Calculated properties

Boltzmann equation in r2SCAN predicts that Ga2BaO4 (space group P6_3) has a fraction of the phonon thermal conductivity carried by interband tunneling at 300 K (r2SCAN BTE) of 49.15 % and a mean phonon Γ/ω (r2SCAN, 300 K) of 4.3 %.